Simulation summary

r2SCAN gives ZrPdSn (P63mc) a computed E_gap of 0.0 eV.
TASK gives β-Ca3Al2N4 a computed E_gap of 3.7 eV.
r²SCAN+rVV10 predicts that NiC4N3 (C2/m) (no spin) has a computed E_gap of 1.2 eV.
HSE06 gives Rb2Hg3Te4 (P42/mcm) a computed E_gap of 0.9 eV.
G0W0 with spin-orbit coupling predicts that Cs2TlF5 (C2/m) has a computed E_gap of 6.4 eV.
G0W0 with spin-orbit coupling gives defect chalcopyrite ZnAl2Te4 a computed E_gap of 2.7 eV.
r2SCAN predicts that TiCuAu (Imm2) has a computed E_gap of 0.0 eV.
GW (G0W0@r²SCAN) predicts that Pb2La2O7 (Fd-3m) (start: r²SCAN) has a computed E_gap of 2.3 eV.
HSE06 predicts that Hg3InBr3Cl3 (R-3) has a computed E_gap of 2.7 eV.
PBE gives ZrVMo (Imma) a computed E_gap of 0.0 eV.
r²SCAN+U gives Ca4CoO5 (R-3m) a computed E_gap of 3.0 eV.
r2SCAN predicts that ScMn6Al2Ge4 (P6/mmm) has a computed E_gap of 0.0 eV.
r²SCAN+U gives LiMn2AsO6 (P1) a computed E_gap of 1.4 eV.
HSE06 gives Pr2SiO5 (P21/c) (remark: 4f levels left out) a computed E_gap of 6.3 eV.
HSE06 predicts that chalcopyrite AgAlSe2 has a computed E_gap of 2.3 eV. In the lab, it shows a band gap of 2.55 eV (chalcopyrite).
r2SCAN predicts that Lu2YPt2 (Pnma) has a computed E_gap of 0.0 eV.